Simulation summary

PBEsol+D3(BJ) run on tetragonal CaLiPb (I4/mmm) finished: density of states within about 0.2 eV of the Fermi level = 0.660 states/eV per atom
LDA run on tetragonal NbAgGa2 (P4/mmm) finished: density of states within about 0.2 eV of the Fermi level = 0.296 states/eV per atom
r2SCAN+SOC run on YZn3Al4 (P4/mmm) finished: density of states within about 0.2 eV of the Fermi level = 0.197 states/eV per atom
HSE06 run on SrPbP (P4/nmm) finished: density of states within about 0.2 eV of the Fermi level = 0.228 states/eV per atom
BEEF-vdW run on rhombohedral Zr2W3Al (R-3m) finished: density of states within about 0.2 eV of the Fermi level = 1.003 states/eV per atom
HSE06 run on V4NiZn (P4/mmm) finished: density of states within about 0.2 eV of the Fermi level = 0.637 states/eV per atom
SCAN run on monoclinic VTiWSi6 (P2) finished: density of states within about 0.2 eV of the Fermi level = 0.379 states/eV per atom
LDA run on cubic FeIr7 (Fm-3m) (remark: not the ground state; doubtful) finished: density of states within about 0.2 eV of the Fermi level = 1.254 states/eV per atom